Simulation summary

- adsorbate-free Mo(110) surface, ordered monolayer of the phosphonic acid C11H25O3P (R-PO(OH)2 → RPO3H* + ½ H2, R = undecyl), 3.58 molecules/nm², 1 per cell: rev-vdW-DF2 average number of bonds formed with the substrate 3 per molecule
- the reactant complex of the gas-phase abstraction Al(N(CH3)2)3 + CH3 → Al(CH3NCH2)(N(CH3)2)2 + CH4, doublet: r2SCAN-D4//ωB97X-D3(BJ) (remark: not checked against measurements) enthalpy minus the summed enthalpies of the isolated reactants, all at 298 K -111.9 kJ/mol
- AlN(0001) slab with three F adatoms per four first-layer Al atoms, surface Al atom (bonded to 3 N, and to Cl of the adsorbate; 1.7 Å below the adsorbate-free surface's top heavy atom) beside reacted SiH2Cl2 (split into ClH2Si (on Al and F) and Cl (on Al)), adsorbed at an areal density of 1.00/nm²: HSE06 ΔSCF on r2SCAN+rVV10 geometries (remark: its lab check passed, but had no case like this; the slab has an unscreened polarization field; the slab's own field lowers the top's lines by roughly 0.55 eV against the substrate's; other products may be lower) Al 2p3/2 BE shift from the substrate signal -0.19 eV
- P on Si's site with added H near the interface of SiO2 on Si0.75Ge0.25(001) strained to Si, 3.5 Å into the Si0.75Ge0.25 from interface 1: DFT (r2SCAN) (remark: one site in one model; the passivant doesn't stay bonded at the defect; not checked against measurements) passivation energy referenced to molecular H2 (negative = exothermic, E_F at mid-gap of Si0.75Ge0.25) 0.84 eV
- a 6-layer stack of WSe2 in AbA BcB CaC AbA BcB AbA stacking, sites lettered from the bottom, anions in capitals: r2SCAN+rVV10 (remark: not checked against measurements) wavefunction weight on layer 5 from the bottom at the conduction band edge E_c 3 %, wavefunction weight on layer 6 from the bottom at the conduction band edge E_c 1 %
- diamond-cubic Ge in Fd-3m, B on Ge's site next to N on Ge's site, net spin 0 μB at charge 0 and 1 μB at charge -1: DFT (r2SCAN) (remark: the pair isn't bound at some charges; such energies were too low in their lab check) vertical emission energy for radiative capture of an electron by the defect in charge state 0 0.06 eV, vertical optical transition energy for electron ionization at q = -1 0.15 eV, vertical emission energy for radiative capture of a hole by the defect in charge state -1 0.29 eV, E_opt (vertical), hole photoionization to the valence band from charge 0 0.39 eV
- S adatom on Ru(10-10): r2SCAN+rVV10 (remark: this method missed its lab check on barriers; the program warned about an electronic state; the slab's magnetism may be an artefact) E_a for hopping along the second-fastest diffusion direction 0.776 eV
- indium gallium zinc oxide in R3m, substitutional iridium on the indium site, direction-averaged, ordered cell, neutral charge state, n_def = 1×10^20 cm^-3: HSE06 (partly with r2SCAN force constants) + T-matrix and Boltzmann transport (remark: the same calculation in r2SCAN missed its lab check; the real, disordered material conducts heat much less well; probably a little high, from the phonon mesh) κ_L reduction at 300 K 4.9 %, 1/κ_defective − 1/κ_pristine at 300 K 2.1 m K/kW
- zinc-blende GaAs in F-43m, As on Ga's site next to Mg on Ga's site, charge -1, atom: As with 3 Ga at 2.41 to 2.42 Å and 1 Mg at 2.53 Å, 2.5 Å from the defect: PBEsol ΔSCF on r2SCAN geometries (remark: such values missed their lab check; one k-point can split like atoms by about 0.3 eV) E_B(As 3d) − E_B(As 3d, perfect crystal) -0.58 eV
- the reaction AlCl3F* → AlCl3* + F* on Al-terminated Al3Ta(110) precovered with 8.6 F per nm², 1.4 nm² cell: harmonic transition-state theory on rev-vdW-DF2 (remark: this method missed its lab check on clean surfaces' barriers; the surface itself rearranges; an adsorbed state may be short-lived; only an estimate, as no saddle converged; may be too fast, as any rise to the separated fragments isn't counted) log10 k_fwd (s⁻¹) at 200 °C -5.7, log10 k_fwd (s⁻¹) at 300 °C -2.4, log10 k_fwd (s⁻¹) at 400 °C -0.1
- SiHMe3 adsorbed on amorphous Al2O3 with 7.2 F per nm², intact molecule, surface coverage 0.90 nm^-2: r2SCAN+rVV10 (remark: one small patch, and a learned potential made the glass; the surface is metastable, as it has a lower form) E_def(surface) 0.22 eV, ΔE_def of the adsorbate 0.11 eV, ΔE_int of the deformed adsorbate and slab -1.24 eV, dispersion component of the adsorption energy from the nonlocal correlation functional -0.26 eV
- tmeda adsorbed on Si-terminated NiSi2(111) precovered with 5.2 Cl per nm², 1.15 nm² cell, tmeda: tetramethylethylenediamine: rev-vdW-DF2 Bader charge on the adsorbate (net) 0.10 e, ΔΦ (after minus before adsorption) -0.93 eV, ω_max of the adsorbate (harmonic) 3097 cm-1